[DFT (PBEsol)] TaTi3C4 [Cmmm], neutral C vacancy (next to 1 Ta and 5 Ti), 48-atom cell, from the pure elements (remark: doubtful): ΔEf = 0.71 eV
[DFT (PBEsol)] palladium tin telluride Pd5SnTe2, neutral Pd vacancy defect (10-fold site) in a sheet, 32-atom cell, μi = μi(pure element): ΔEf = 1.30 eV
[PET-OMat-S (machine-learned potential)] intermetallic Sc6NiGa2 [P-62m], neutral antisite Ga on the Sc sublattice (13-fold site), 27-atom cell, μi = μi(pure element): ΔEf = -0.18 eV
[PET-OMat-S+D3(BJ) (machine-learned potential)] Ga8Te3SeS4 [P1], neutral interstitial Te, 32-atom cell, μi = μi(pure element): ΔEf = 1.92 eV
[HSE06 hybrid DFT] intermetallic LaRhPd2Al4 [R-3m], neutral La vacancy defect, 32-atom cell, μi = μi(pure element) (remark: doubtful: it includes the strain energy of another functional's geometry): ΔEf = 3.74 eV
[SevenNet-0 (machine-learned potential)] KB2SbO6 [R-3], neutral interstitial Li atom, 40-atom cell, μi = μi(pure element): ΔEf = -1.00 eV
[DFT (PBEsol)] strontium platinum gold germanide Sr2Pt3AuGe4 [P-4m2], neutral Ge vacancy defect (site 2 of 3), 30-atom cell, μi = μi(pure element): ΔEf = 1.56 eV
[r2SCAN+D3(BJ)] niobium molybdenum rhenium sulfide NbMo2ReS8 [Pmm2], neutral Mo vacancy defect (site 1 of 2), 24-atom cell, μi = μi(pure element): ΔEf = 5.67 eV
[HSE06 hybrid DFT] Ta5WAl2C4 [P-3m1], neutral W vacancy, 48-atom cell, from the pure elements (remark: doubtful: it includes the strain energy of another functional's geometry): ΔEf = 1.07 eV
[HSE06 hybrid DFT] KAs4O6Br [P6/mmm], neutral interstitial Cu atom, 36-atom cell, μi = μi(pure element) (remark: doubtful: it includes the strain energy of another functional's geometry): ΔEf = 2.67 eV
[DFT (PBEsol)] intermetallic Ti3TaNb2Ru6 [P-3m1], neutral Ru vacancy defect (next to 4 Nb and 4 Ti), 36-atom cell, μi = μi(pure element): ΔEf = 1.23 eV
[SG4] Sc2Pd8Te [P4/mmm], neutral H interstitial, 33-atom cell, from the pure elements (remark: doubtful: it includes the strain energy of another functional's geometry): ΔEf = -0.09 eV
[r2SCAN meta-GGA] intermetallic IrPt [P4/nmm], neutral Ir vacancy defect, 32-atom cell, Pt-rich growth conditions: ΔEf = 0.99 eV
[PET-MAD-S 1.6 (machine-learned potential)] In2AlAsSb2 [I-4m2], neutral interstitial In, 30-atom cell, μi = μi(pure element): ΔEf = 1.57 eV
[PET-OMat-S (machine-learned potential)] tantalum tin sulfide TaSn3S8 [P2/m], neutral interstitial Cu atom, 24-atom cell, μi = μi(pure element) (remark: doubtful: it includes the strain energy of another functional's geometry): ΔEf = -0.07 eV
[rVV10] ordered Hf0.2Ti0.8Te2 [P-3m1], neutral Ti vacancy defect (site 1 of 2), 45-atom cell, μi = μi(pure element): ΔEf = 3.39 eV
[AM05] Ba4P2S [I41/amd], neutral interstitial F atom, 28-atom cell, μi = μi(pure element) (remark: doubtful: it includes the strain energy of another functional's geometry): ΔEf = -3.69 eV
[MACE-MPA-0 (machine-learned potential)] intermetallic Ta3Mn [Pm-3n], neutral antisite Mn on the Ta sublattice, 32-atom cell, Mn-rich growth conditions: ΔEf = 0.38 eV
[HSE06 hybrid DFT] strontium calcium gallium silicide SrCaGaSi [Amm2], neutral antisite Si on the Ga sublattice, 28-atom cell, μi = μi(pure element) (remark: doubtful: it includes the strain energy of another functional's geometry): ΔEf = -0.06 eV
[AM05] KCr3S5 [C2/m], neutral S vacancy (site 4 of 5), 36-atom cell, from the pure elements (remark: not the ground state; doubtful: it includes the strain energy of another functional's geometry): ΔEf = 2.84 eV
[DFT-LDA] barium tin telluride Ba2SnTe3 [P-3m1], neutral Te vacancy defect (next to 6 Ba), 24-atom cell, μi = μi(pure element) (remark: doubtful: it includes the strain energy of another functional's geometry): ΔEf = 4.76 eV
[MACE-MPA-0 (machine-learned potential)] TiPt4S3Se7 [P3m1], neutral Se vacancy defect (site 1 of 7), 45-atom cell, μi = μi(pure element) (remark: doubtful: it includes the strain energy of another functional's geometry): ΔEf = 1.38 eV
[PET-OMat-S (machine-learned potential)] scandium iridium indium oxide Sc2IrInO8 [Cmmm], neutral antisite Ir on the Sc sublattice, 24-atom cell, μi = μi(pure element): ΔEf = 6.07 eV
[DFT (PBEsol)] Ca2Pd4ZnSb3 [P-4m2], neutral Sb vacancy (4-fold site), 30-atom cell, from the pure elements: ΔEf = 1.89 eV
[DFT-LDA] magnesium phosphide Mg5P8 [C2/m], neutral P vacancy defect (site 3 of 3), 26-atom cell, P-rich growth conditions (remark: doubtful: it includes the strain energy of another functional's geometry): ΔEf = 1.46 eV
[r2SCAN meta-GGA] manganese tin antimonide Mn4SnSb3 [P-6m2], neutral antisite Sb on the Mn sublattice (next to 2 Mn, 3 Sb and 3 Sn), 32-atom cell, μi = μi(pure element) (remark: doubtful): ΔEf = 1.61 eV
[r2SCAN+rVV10] intermetallic CrAl2 [Cmcm], neutral Cr vacancy defect, 48-atom cell, Cr-rich growth conditions: ΔEf = 1.18 eV
[HSE06 hybrid DFT] scandium bismuth sulfide Sc4BiS2 [P21/m], neutral Sc vacancy defect (4-fold site), 28-atom cell, μi = μi(pure element) (remark: doubtful: it includes the strain energy of another functional's geometry): ΔEf = 1.34 eV
[PET-OMat-S (machine-learned potential)] intermetallic ScTiIr [P31m], neutral Sc vacancy defect, 27-atom cell, μi = μi(pure element): ΔEf = 3.00 eV
[MS0] ScNi2Au [P4/mmm], neutral Au vacancy, 32-atom cell, from the pure elements (remark: doubtful: it includes the strain energy of another functional's geometry): ΔEf = 2.50 eV
[MACE-MPA-0 (machine-learned potential)] Zr5Ti3N4 [Pmm2], neutral O interstitial, 36-atom cell, from the pure elements: ΔEf = -4.75 eV
[WC] MgCrP2O7 [C2], neutral O vacancy defect (site 4 of 4), 33-atom cell, μi = μi(pure element) (remark: doubtful: it includes the strain energy of another functional's geometry): ΔEf = 4.08 eV